## cubic ScBa₂AsS₆ [No. 225]
rVV10 results
remark: doubtful: it includes the strain energy of another functional's geometry
formation energy: -1.36 eV/atom

## BaPdAlGa [R3m]
DFT (LDA) results
density of states within about 0.2 eV of the Fermi level: 0.767 states/eV per atom
mean Fermi velocity: 3.768 10⁵ m/s